Calculated properties

crystal & case & functional & remark & difference in gas-referenced transition-state energy between the covered and clean surfaces (covered − clean) [eV] \\
\hline
reaction Ru(chd)(CO)3* + O* → Ru(cyclo[CH2CHCHCHCHCH])(CO)3* + OH* on Ru(10-15) precovered with 5.9 O per nm² & 1.69 nm² cell, chd: 1,3-cyclohexadiene & RPBE//rev-vdW-DF2 & the layer rearranges into a higher form than its reference, and a lower one may exist; the search may have missed a lower arrangement of the layer; it binds differently on the clean surface; the clean surface's cell may differ in width & 2.52 \\
the reaction Si2H6* → SiH3SiH2* + H* on Co/Si-terminated CoSi(100) precovered with 1.9 (Cp) per nm² & 1.56 nm² cell & optB88-vdW//rev-vdW-DF2 & the same calculation in rev-vdW-DF2 missed its lab check on clean surfaces' barriers; the clean surface's value is doubtful; the clean surface's cell may differ in width & -0.11 \\
the reaction HCOOH* → HCO* + OH* on Ir(111) precovered with 1.2 (EtCp) per nm² & 1.61 nm² cell & r²SCAN+rVV10//rev-vdW-DF2 & the same calculation in rev-vdW-DF2 missed its lab check on clean surfaces' barriers; the clean surface's cell may differ in width & -0.01 \\
dissociation of adsorbed Ti(CH3)Cl3 into adsorbed TiCl3 and CH3 on the Si-terminated (111) surface of C54 TiSi2 carrying 17.6 Ti atoms per nm² & lateral cell area: 1.36 nm² & r²SCAN+rVV10//rev-vdW-DF2 & the same calculation in rev-vdW-DF2 missed its lab check on clean surfaces' barriers; the clean surface's value is doubtful & -3.99 \\
surface reaction SiH3Cl(ad) → SiH2Cl(ad) + H(ad) on the Si termination of tetragonal WSi2(112) in the presence of preadsorbed Si (9.6 atoms per nm²) & lateral cell area: 1.24 nm² & rev-vdW-DF2 & this method missed its lab check on clean surfaces' barriers; the surface itself rearranges; the clean surface's value is doubtful & -0.12 \\
the reaction Cu(P(CH3)3)(acac)* → Cu(P(CH3)3)* + acac* on Al-terminated θ-CuAl2(001) precovered with 5.5 CH3 per nm² & 1.83 nm² cell, acac: acetylacetonate & optB88-vdW//rev-vdW-DF2 & the same calculation in rev-vdW-DF2 missed its lab check on clean surfaces' barriers; the surface itself rearranges; the layer rearranges into a higher form than its reference, and a lower one may exist; only an estimate, as no saddle converged; the clean surface's value is doubtful & 0.67 \\
dissociation of IrCl(CO)3* into IrCl(CO)2* and CO* on the Al/Ir-terminated IrAl(110) surface precovered with 15.6 Ir atoms per nm² & lateral cell area: 1.02 nm² & r²SCAN+rVV10//rev-vdW-DF2 & the same calculation in rev-vdW-DF2 missed its lab check on clean surfaces' barriers; the barrier may be far too high, as the path may not begin at the reactant's lowest pose; the clean surface's value is doubtful & -0.54 \\
BH3* → BH2* + H* on Rh(111) with 2.5 Me-amd per nm² & 1.57 nm² cell, Me-amd: N,N'-dimethylacetamidinate & RPBE//rev-vdW-DF2 & the clean surface's cell may differ in width & 0.29 \\
splitting of Ta(CH3)3Cl2* into Ta(CH3)2Cl2* and CH3* on the aluminum-terminated (110) face of Al3Ta already carrying 17.9 adsorbed tantalum atoms per square nanometer & lateral cell area: 1.4 nm² & r²SCAN+rVV10//rev-vdW-DF2 & the same calculation in rev-vdW-DF2 missed its lab check on clean surfaces' barriers; it binds differently on the clean surface; DFT didn't follow the whole path; the clean surface's value is doubtful; further bonds break past the saddle & -5.81 \\
reaction Al(C2H5)3* → Al(C2H5)2* + C2H5* on Al/Sc-terminated Al3Sc(111) precovered with 2.5 (MeCp) per nm² & lateral cell area: 2.03 nm² & r²SCAN+rVV10//rev-vdW-DF2 & the same calculation in rev-vdW-DF2 missed its lab check on clean surfaces' barriers; the layer rearranges into a higher form than its reference, and a lower one may exist; may include a further rebuilding of the surface; it binds differently on the clean surface; the clean surface's cell may differ in width & 1.43 \\
SiCl3OH(a) → SiCl2OH(a) + Cl(a) on Si-terminated Mo3Si(110) predosed to a coverage of 11.8 O atoms/nm² & lateral cell area: 1.35 nm² & r²SCAN+rVV10//rev-vdW-DF2 & the same calculation in rev-vdW-DF2 missed its lab check on clean surfaces' barriers; the layer has a lower arrangement that the search missed; the surface itself rearranges; the clean surface's value is doubtful & 0.64 \\
the reaction Ni(iPr-dad)2* → Ni(iPr-dad)* + iPr-dad* on Ni/Si-terminated NiSi(111) precovered with 3.9 CH3 per nm² & 1.54 nm² cell, iPr-dad: 1,4-diisopropyl-1,4-diazabutadiene & RPBE//rev-vdW-DF2 & the clean surface's value is doubtful; DFT didn't follow the whole path; it binds differently on the clean surface & 2.26 \\